Formula  System  Method  Remark  C_Q (e²qQ/h) of ¹⁷O [MHz]
InGaZnO4 (amorphous, low density, 5.24 g/cm³)  O atom (bonded to 1 In and 2 Ga at 1.83 to 2.17 Å), defect-free quenched configuration #7  HSE06 on r2SCAN geometries  such values missed their lab check; a learned potential made the glass; the sign means little, as η is near 1  5.13